With r²SCAN+rVV10, we obtain for O5SiSnZn (P-1) a volume of 11.1 Å³/atom.
Calculations on B12H9Mg (P1) with r2SCAN meta-GGA yield a volume of 11.8 Å³/atom.
With r2SCAN meta-GGA, we obtain for Ba6SrBr14 (R-3) a volume of 37.8 Å³/atom.
With r²SCAN+rVV10, we obtain for LaMg2AsS5 (P-1) a volume of 21.2 Å³/atom.